First-principles data

| Compound | Space group | Theory | Γ-point frequency of the computational cell's topmost phonon branch [cm⁻¹] | ScN–AlN mixing energy (Fm3̄m endmembers as reference) [meV per atom] |
|---|---|---|---|---|
| ScAl₃N₄ (scandium aluminum nitride) | Pm3̄m, no. 221 | SevenNet-0 (machine-learned potential) | 713.4 | 156.0 |